DFT results

We ran PET-OMAD-S (machine-learned potential) on tetragonal LiBS2 (I-42d, tetragonal) and found that its ΔHf is -0.8 eV atom⁻¹.